DFT-r2SCAN predicts that Fe5Ni2 [I4/mmm, #139] has a tensile strain at maximum stress of 10 % and a theoretical tensile strength along c of 4.90 GPa.

DFT-r2SCAN gives Sc6Ga2O [Fm-3m] a tensile strain at maximum stress of 28 % and a [100] ideal tensile strength of 15.38 GPa.

DFT-r2SCAN predicts that Ca2TiO4 [I4/mmm, #139] has a tensile strain at maximum stress of 10 % and a theoretical tensile strength along c of 6.83 GPa.

DFT-r2SCAN gives NaCl-type zirconium monoarsenide a tensile strain at maximum stress of 16 % and a [100] ideal tensile strength of 17.9 GPa.